formula; case; method; d_min(B–Te), q = +1 [angstrom]; d_min(B–Te), q = 0 [angstrom]; d_min(B–Te), q = -1 [angstrom]
trigonal Te; interstitial B atom (B_i); r²SCAN+rVV10; 2.20; 2.21; 2.23